Computed values

An O atom (bonded to 1 Ga and 3 Zn; 3.25 Å from the defect) at an O vacancy (charge 0; the missing O was bonded to 1 In, 1 Ga and 2 Zn; nearest metals In at 1.6 Å, Zn at 1.8 Å, Ga at 2.3 Å, Zn at 2.8 Å and Ga at 3.4 Å) in a-InGaZnO4 obtained at a quenching rate of 270 K ps⁻¹ was studied in HSE06 on r2SCAN geometries (remark: such values missed their lab check; a learned potential made the glass), where its C_Q (e²qQ/h) of ¹⁷O equals -3.62 MHz.